DFT results

With GGA-PBE, we obtain for Ti$_2$CaPbO$_6$ (Cmcm, no. 63) an orientationally averaged effective hole mass (harmonic average) of 0.534 m_e. Calculations on SiC (P6$_3$/mmc, no. 194) with r²SCAN yield a mean density of states in a window of roughly ±0.2 eV centred on E$_F$ of 0.100 states/eV per atom. Calculations on Cs2LiSbCl6 (P4/mmm) (P4/mmm order with 67% unlike pairs) with PET-OMat-S+D3(BJ) (machine-learned potential) yield an energy relative to the Fm$\bar{3}$m ordering of 36.55 meV/atom. With GGA-PBE, we obtain for Zr2CN (R-3m) (-0.75% biaxial strain in the (0001) plane) a mean density of states in a window of roughly ±0.2 eV centred on E$_F$ of 0.253 states/eV per atom and a Fermi velocity averaged over the Fermi surface of 8.153 10⁵ m/s.